Simulation summary

r²SCAN+rVV10 gives Ce(111) on Ti2N(101) (anti-rutile structure) an ideal work of separation (W_sep) of 3.03 J m⁻², a work of adhesion (lesser of the work of separation and twice the metal surface energy) of 2.87 J m⁻², a wetting angle of 0 ° and a metal–substrate distance of 1.99 Å.

DFT-r2SCAN predicts that Ti2AlC deposited on AlGaSb2(110) has an areal energy density of the interface of 0.776 J m⁻².